Task: estimate the TM result for C1 Cu1 N2 (space group R-3m) (-4.5% uniaxial strain along [0001]).
Answer: theoretical bandgap 0.0 eV

Task: estimate the r²SCAN result for Ag1 C1 O3 (space group R-3c).
Answer: theoretical bandgap 0.0 eV

Task: estimate the OFR2 result for C3 Hf1 Ta2 V1 (space group R3m).
Answer: theoretical bandgap 0.0 eV

Q: What does DFT-LDA give for Sc4RhNi2Zn (space group R-3m)?
A: The theoretical bandgap is 0.0 eV.